{"formula": "diamond cubic Si", "sg": "Fd-3m, no. 227", "case": "vanadium substitutional, charge -1, spin 1, about Td symmetry, nucleus: Si with 4 Si at 2.34 to 2.36 Å, 3.88 Å from the atom with the most spin, mean of 12 alike", "xc": "hybrid DFT (HSE06)", "remark": "the isotropic part lacks core polarization", "isotropic ²⁹Si hyperfine coupling a [MHz]": -9.00, "axial ²⁹Si hyperfine coupling b (A∥ = a + 2b) [MHz]": -0.42}
{"formula": "β-Si3N4", "case": "C dopant on a Si site complexed with H in an interstitial position, charge 0, spin 1/2, about Cs symmetry, nucleus: Si with 4 N at 1.73 Å, 4.87 Å from the atom with the most spin, mean of 2 alike", "xc": "r2SCAN on HSE06 geometries", "remark": "this charge is never the stable one; the isotropic part lacks core polarization", "isotropic ²⁹Si hyperfine coupling a [MHz]": -3.50, "axial ²⁹Si hyperfine coupling b (A∥ = a + 2b) [MHz]": -0.27}
{"formula": "4H-SiC", "case": "Ge dopant on a Si site complexed with a vacant C site, 4H polytype, charge +1, spin 1/2, on the hexagonal site of Si and the quasi-cubic site of C, about Cs symmetry, nucleus: Si with 3 C at 1.85 to 1.90 Å, with the most spin, mean of 2 alike", "xc": "DD-PBE0 on HSE06 geometries", "remark": "the isotropic part lacks core polarization", "isotropic ²⁹Si hyperfine coupling a [MHz]": -124, "axial ²⁹Si hyperfine coupling b (A∥ = a + 2b) [MHz]": -17.3}
{"formula": "zircon-type HfSiO4", "case": "vacant O site complexed with H in an interstitial position, charge 0, spin 1/2, about Cs symmetry, nucleus: Si with 4 O at 1.62 Å, 7.27 Å from the atom with the most spin", "xc": "DD-PBE0 on HSE06 geometries", "remark": "this charge is never the stable one; the isotropic part lacks core polarization", "isotropic ²⁹Si hyperfine coupling a [MHz]": -14.2, "axial ²⁹Si hyperfine coupling b (A∥ = a + 2b) [MHz]": -0.75}
{"formula": "low quartz (SiO2)", "case": "Sb dopant on a Si site, charge 0, spin 1/2, about C1 symmetry, nucleus: Si with 4 O at 1.60 to 1.63 Å, 3.08 Å from the atom with the most spin", "xc": "hybrid DFT (HSE06)", "remark": "the isotropic part lacks core polarization", "isotropic ²⁹Si hyperfine coupling a [MHz]": 10.3, "axial ²⁹Si hyperfine coupling b (A∥ = a + 2b) [MHz]": -0.62}
{"formula": "Si2N2O", "sg": "Cmc21, no. 36", "case": "O on the N site, charge -2, spin 1/2, about C1 symmetry, nucleus: Si with 1 O at 1.64 Å and 3 N at 1.71 to 1.73 Å, 3.17 Å from the atom with the most spin", "xc": "r2SCAN on HSE06 geometries", "remark": "this charge is never the stable one; the isotropic part lacks core polarization", "isotropic ²⁹Si hyperfine coupling a [MHz]": -49.9, "axial ²⁹Si hyperfine coupling b (A∥ = a + 2b) [MHz]": -2.62}